{"compound": "gas-phase dissociative ionization e⁻ + Nb(NtBu)Br → NbBr⁺ + NtBu + 2 e⁻", "method": "CCSD(T)//ωB97X-D3(BJ)", "remark": "not checked against measurements; some of this molecule's thresholds have a large triples correction", "thermochemical threshold Eth(0 K) [eV]": 12.85}
{"compound": "cubic Co", "space_group": "#225", "system": "free-standing 0.83 nm diameter [111] nanowire, periodic cell containing 31 atoms", "method": "PBEsol", "proportion of bulk bonds up to 2.94 Å long missing from the unrelaxed as-cut structure [%]": 29, "undercoordinated atom fraction (as cut, before relaxation) [%]": 77}
{"compound": "Si(111) surface with each topmost Si atom capped by one OH", "system": "O atom (in Cl2MoO2; bonded to Mo; accepting an H bond from O) of reacted MoO2Cl2 (split into Cl2MoO (on O) and O (on Si)), coverage 0.87 × 10¹⁴ cm⁻²", "method": "PBEsol ΔSCF on r2SCAN+rVV10 geometries", "remark": "not checked against measurements; an idealized termination; other products may be lower; less sure, as electrons probably drifted into a level that the hole pulls down", "O 1s binding energy shift relative to O bonded to Mo in gas-phase MoO₂Cl₂ [eV]": -3.07}
{"compound": "a-Si₃N₄ surface (4.3 NH₂ nm⁻², 4.3 NH nm⁻²)", "system": "band of the N-H stretch of weakly hydrogen-bonded NH bonded to two Si (one mode per cell) at the reacting site after the step N-H* + Hf(NMe2)4 → N-Hf(NMe2)3* + HNMe2, in-plane cell area of 1.2 nm²", "method": "PBEsol", "remark": "not checked against measurements; one small patch, and a learned potential made the glass; the product may have lower forms", "infrared intensity I⊥ (per cell, field perpendicular to the surface plane) [km/mol]": 16}
{"compound": "o-HfO₂", "space_group": "#29", "system": "N_{O}, O site in a shell of 3 Hf, mean radius 2.10 Å, charge states +2 and +1 with net moments of 1 μB and 0 μB respectively, the +2 state being metastable", "method": "r²SCAN", "remark": "such energies were too low in their lab check", "vertical emission energy for radiative capture of an electron by the defect in charge state +2 [eV]": 2.83, "vertical excitation energy from the VBM to the defect level, initial charge state +2 [eV]": 2.11}
{"compound": "ZnF2(110)", "system": "reaction Zn(CF3COO)* + F* + CF3COOH(g) → Zn(CF3COO)2* + HF(g) at a top Zn atom (originally bonded to 5 F), 1.65 nm² cell", "method": "HSE06-D3(BJ)//r2SCAN+rVV10", "remark": "not checked against measurements; a state may be metastable", "ligand uptake energy (negative = exothermic) [eV]": 0.10}
{"compound": "O_i defect in amorphous In-Zn oxide, cation ratio In:Zn = 5:1", "system": "defect charge -1, three O–In bonds of 2.05, 2.12 and 2.23 Å", "method": "r²SCAN", "remark": "a learned potential made the glass; a lower form of another sort isn't counted", "net atomic charge of that O from Bader analysis [e]": -1.10}
{"compound": "orthorhombic HfSi₂", "space_group": "#63", "system": "free-standing 0.97 nm thick (010) film, 6 atomic layers thick, Si surface and Hf subsurface layers on each side, 2.10 Å apart before relaxation", "method": "PBEsol on rescaled r2SCAN geometries", "remark": "this method missed its lab check on elements' work functions", "workfunction ϕ [eV]": 5.29}